First-principles data

compound, space group, case, method, remark, result
orthorhombic La4Zn3Cu, No. 25, -, PET-OMat-S (machine-learned potential), -, G_VRH 9.68 GPa; Hill-averaged Young's modulus 26.81 GPa; Poisson's ratio (Hill) 0.386; longitudinal wave velocity of the polycrystalline aggregate 2.852 km s⁻¹; polycrystalline transverse sound velocity 1.230 km s⁻¹; Debye temperature (elastic) 138.8 K
rhombohedral InGeP, No. 160, -, PET-OMAD-S (machine-learned potential), -, Debye temperature (elastic) 202.9 K
V2Ni3Pd3, Fmmm, -, PBEsol, -, net magnetic moment μ 0.28 μ_B/atom
monoclinic ZrTi2SnS8, No. 12, -, GFN1-xTB (tight binding), -, softest optical mode frequency at q = 0 (negative if unstable) -70.95 cm^-1
K2CoTe2, Ibam, spins ferromagnetic, BLYP, doubtful: it includes the strain energy of another functional's geometry, heat of formation -0.62 eV per atom
orthorhombic Cu2HgSiSe2Te2, No. 39, -, PET-MAD-S 1.6 (machine-learned potential), -, incompressibility 55 GPa
monoclinic CuAg5As2S8, No. 5, at 2 GPa, SevenNet-0 (machine-learned potential), -, mean atomic volume 21.6 A^3/atom
YAuSnS3, Cmcm, +1.5% biaxial strain in the (001) plane, r2SCAN, -, calculated E_g^dir 1.261 eV
monoclinic V8CrMo3, No. 12, +0.5% biaxial strain in the (100) plane, r2SCAN, -, unit cell dimension a 8.701 angstrom; b lattice parameter 6.069 angstrom; lattice constant c 6.612 angstrom; ρ 7.536 g/cm³; mean nearest-neighbor separation 2.551 angstrom; shortest center-to-vertex distance in the V coordination polyhedron 2.525 angstrom
orthorhombic HfAu5, No. 65, -, PET-OMat-S (machine-learned potential), -, heat of formation -0.29 eV per atom
Cr2Mn3Al, P4/mmm, -0.75% biaxial strain in the (100) plane, PBEsol, -, mean atomic volume 11.0 A^3/atom
cubic Cd3Zn, No. 225, -, HSE06, doubtful: it includes the strain energy of another functional's geometry, heat of formation 0.14 eV per atom
P8O9, R-3m, -, rev-vdW-DF2, -, electronic density of states near the Fermi level (within about 0.4 eV) 0.203 states/eV per atom
orthorhombic MoSnTe4, No. 36, -, mBEEF, -, calculated E_g 0.00 eV
monoclinic HfMo2TiO8, No. 10, -, r2SCAN, -, ρ 6.593 g/cm³; mean nearest-neighbor separation 2.003 angstrom; unit cell dimension a 4.677 angstrom; b lattice parameter 3.146 angstrom; lattice constant c 9.350 angstrom; angle β between the conventional lattice vectors a and c 90.20 deg
monoclinic C14H14Cl2N2O4Pt, No. 15, at 3 GPa, DD-r²SCANH, -, calculated E_g 4.64 eV